Formula; Case; Method; Remark; Electronic reaction energy ΔEr [eV]; ΔG at 200 °C with each gas at 1 bar [eV]; ΔG at 300 °C with each gas at 1 bar [eV]; ΔG at 400 °C with each gas at 1 bar [eV]
the reaction Co(acac)3(g) + 13/2 SiH2Cl2(g) → CoSi2(s) + 9/2 SiCl2(g) + 9/2 C2H2(g) + 6 CO(g) + 21/2 H2(g) + 4 HCl(g); acac: acetylacetonate; rev-vdW-DF2; this method missed its lab check, putting depositions too far uphill; 28.46; 10.77; 7.63; 4.47
the reaction MoBr4(g) + 2 Al(CH3)3(g) → Mo(s) + 2 Al(CH3)Br2(g) + 2 C2H6(g); -; r2SCAN+rVV10//rev-vdW-DF2; this method missed its lab check, putting depositions too far uphill; -4.61; -4.63; -4.67; -4.69
reaction Rh(Me-amd)(CO)2(g) → Rh(s) + CH3NCCH2(g) + HCN(g) + 2 CO(g) + 3/2 H2(g); Me-amd: N,N'-dimethylacetamidinate; RPBE//rev-vdW-DF2; this method missed its lab check, putting depositions too far uphill; 4.19; 0.57; -0.06; -0.70
reaction 1/3 Ru3(CO)12(g) + 2 O2(g) → Ru(s) + 4 CO2(g); -; RPBE//rev-vdW-DF2; this method missed its lab check, putting depositions too far uphill; -9.50; -10.24; -10.40; -10.57
reaction Ir(C2H4)2(acac)(g) + 3 NH3(g) → Ir(s) + 2 C2H4(g) + 3 HCN(g) + 2 CO(g) + 13/2 H2(g); acac: acetylacetonate; r2SCAN+rVV10//rev-vdW-DF2; this method missed its lab check, putting depositions too far uphill; 10.50; 2.42; 1.09; -0.25
reaction 23/2 NiAl(s) + Ni(Me-amd)2(g) → 5/2 Ni5Al3(s) + 4 AlN(s) + 7/2 C(s) + 9/2 CH4(g); Me-amd: N,N'-dimethylacetamidinate; optB88-vdW//rev-vdW-DF2; this method missed its lab check, putting depositions too far uphill; -13.36; -14.96; -15.22; -15.46
reaction 13/15 Al3Ta(s) + TaI5(g) → 14/15 Ta2Al(s) + 5/3 AlI3(s); -; rev-vdW-DF2; this method missed its lab check, putting depositions too far uphill; -2.52; -1.70; -1.55; -1.40
the reaction MoO2Br2(g) + 5 SiH2I2(g) → MoSi2(s) + SiBr2(g) + 2 SiO(g) + 5 H2(g) + 5 I2(g); -; optB88-vdW//rev-vdW-DF2; this method missed its lab check, putting depositions too far uphill; 8.39; 4.25; 3.46; 2.67
the reaction Ni(iPr-dad)2(g) + Al(CH3)3(g) → NiAl(s) + 5 CH3CCH(g) + 4 HCN(g) + 17/2 H2(g); iPr-dad: 1,4-diisopropyl-1,4-diazabutadiene; r2SCAN+rVV10//rev-vdW-DF2; this method missed its lab check, putting depositions too far uphill; 19.49; 6.19; 3.92; 1.64
reaction 3 Mo(PF3)6(g) + 2 SiH2I2(g) → Mo3Si(s) + SiI4(g) + 18 PF3(g) + 2 H2(g); -; rev-vdW-DF2; this method missed its lab check, putting depositions too far uphill; 7.73; -5.80; -8.34; -10.83
reaction Ir(acac)(CO)2(g) + AlH(CH3)2(g) → IrAl(s) + CH3C(O)CHCCH2(g) + 1/3 CH3CCH(g) + 3 CO(g) + 10/3 H2(g); acac: acetylacetonate; r2SCAN+rVV10//rev-vdW-DF2; this method missed its lab check, putting depositions too far uphill; 4.10; -0.17; -0.91; -1.65
the reaction 10 TaN(s) + (CH3)2NNH2(g) → 2 Ta5N6(s) + 2 CH4(g); -; optB88-vdW//rev-vdW-DF2; not checked against measurements; -3.68; -4.66; -4.81; -4.95
reaction Co(CH2CHCH2)(CO)3(g) + SiH3Cl(g) → CoSi(s) + 1/2 C2H4(g) + C2H2(g) + 3 CO(g) + 3/2 H2(g) + HCl(g); -; RPBE//rev-vdW-DF2; this method missed its lab check, putting depositions too far uphill; 3.86; 0.24; -0.43; -1.10
reaction NiCp2(g) + 2/3 Si3H8(g) → NiSi2(s) + 2 CpH(g) + 5/3 H2(g); -; r2SCAN+rVV10//rev-vdW-DF2; this method missed its lab check, putting depositions too far uphill; -2.10; -3.05; -3.25; -3.45
reaction TiBr4(g) + 5/2 [AlCl3]2(g) + 7/2 H2(g) → TiAl(s) + 4 AlBrCl2(g) + 7 HCl(g); -; r2SCAN+rVV10//rev-vdW-DF2; this method missed its lab check, putting depositions too far uphill; 10.97; 7.71; 7.06; 6.43
the reaction Ta(CH3)3Cl2(g) + 2 SiH3N(CH3)2(g) → TaSi2(s) + 2 CH3NCH2(g) + 3/2 H2(g) + 3 CH4(g) + 2 HCl(g); -; rev-vdW-DF2; this method missed its lab check, putting depositions too far uphill; 0.30; -2.93; -3.55; -4.17
the reaction RuCl2(CO)3(g) + 4 [AlH(CH3)2]2(g) → RuAl6(s) + 2 AlCl(g) + 3 CO(g) + 4 H2(g) + 16 CH3(g); -; RPBE//rev-vdW-DF2; this method missed its lab check, putting depositions too far uphill; 29.38; 14.54; 11.85; 9.19
reaction 3 Rh(acac)(CO)2(g) + 8 SiH2I2(g) → Rh3Si4(s) + 4 SiI4(g) + 3 CH3CCH(g) + 3 CH2CO(g) + 6 CO(g) + 13/2 H2(g) + 3 H2O(g); acac: acetylacetonate; r2SCAN+rVV10//rev-vdW-DF2; this method missed its lab check, putting depositions too far uphill; 8.61; -1.58; -3.50; -5.41
reaction 2 Ru(acac)2(CO)2(g) + 9 SiH2Cl2(g) → Ru2Si3(s) + 6 SiCl2(g) + 6 C2H2(g) + 12 CO(g) + 14 H2(g) + 6 HCl(g); acac: acetylacetonate; RPBE//rev-vdW-DF2; this method missed its lab check, putting depositions too far uphill; 36.25; 10.06; 5.38; 0.68
the reaction Rh(C2H4)2Cp(g) + SiHCl3(g) + 3/2 H2(g) → RhSi(s) + CpH(g) + 2 C2H4(g) + 3 HCl(g); -; optB88-vdW//rev-vdW-DF2; this method missed its lab check, putting depositions too far uphill; 1.12; -0.77; -1.15; -1.52
reaction 5/2 Mo(s) + CH3OH(g) → Mo2C(s) + 1/2 MoO2(s) + 2 H2(g); -; optB88-vdW//rev-vdW-DF2; not checked against measurements; -1.53; -2.25; -2.31; -2.38
reaction Ti(N(CH3)2)2Cl2(g) + 2 SiCl4(g) + 4 H2(g) → TiSi2(s) + 2 CH3NCH2(g) + 10 HCl(g); -; r2SCAN+rVV10//rev-vdW-DF2; this method missed its lab check, putting depositions too far uphill; 11.28; 7.37; 6.63; 5.89
reaction WOCl4(g) + 4 SiH2Cl2(g) → WSi2(s) + SiCl4(g) + SiCl3OH(g) + H2(g) + 5 HCl(g); -; rev-vdW-DF2; this method missed its lab check, putting depositions too far uphill; -0.10; -1.60; -1.91; -2.21